Computed values

cesium uranium selenide Cs2USe3 (C2/m, monoclinic) by r2SCAN+rVV10 → largest sphere-integrated spin magnetic moment 2.01 μB
B1 Fe1 H1 K1 O9 P2 (P-1, triclinic) by r2SCAN+U → largest sphere-integrated spin magnetic moment 4.06 μB
PuNiGa (P-62m) by r²SCAN → largest sphere-integrated spin magnetic moment 4.67 μB
intermetallic ScCoPdIn (F-43m, cubic) by r²SCAN → largest sphere-integrated spin magnetic moment 1.66 μB
Ba1 Br1 Mn1 O2 (Cmcm, orthorhombic) by r2SCAN+U → largest sphere-integrated spin magnetic moment 3.23 μB
NaNi4(CO3)3(OH)3·3H2O (P63) by r2SCAN+U+rVV10 → largest sphere-integrated spin magnetic moment 1.70 μB, mean spin-splitting energy over the uppermost 1 eV of the occupied bands 0.011 eV, mean spin-splitting energy over the first 1 eV of the unoccupied bands 0.003 eV, energy of the lowest competing magnetic order relative to the lowest altermagnetic order 1.2 meV per magnetic atom
intermetallic V5RhPt4 (P4/mmm, tetragonal) by r²SCAN → largest sphere-integrated spin magnetic moment 1.12 μB
thallium iron sulfide Tl3Fe2S4 (Pnma, orthorhombic) by r²SCAN → largest sphere-integrated spin magnetic moment 3.32 μB, energy of the lowest competing magnetic order relative to the lowest altermagnetic order -5.1 meV per magnetic atom
rubidium calcium manganese fluoride Rb3CaMn2F9 (P-3m1, trigonal) by r2SCAN+U → largest sphere-integrated spin magnetic moment 4.25 μB
intermetallic TiFeNiGa (F-43m, cubic) by r²SCAN → largest sphere-integrated spin magnetic moment 1.75 μB
MnS2O6F2 (P-3) by r2SCAN+U+rVV10 → largest sphere-integrated spin magnetic moment 4.29 μB
As1 Cs1 Ni1 O4 (R-3, rhombohedral) by r2SCAN+U → largest sphere-integrated spin magnetic moment 1.72 μB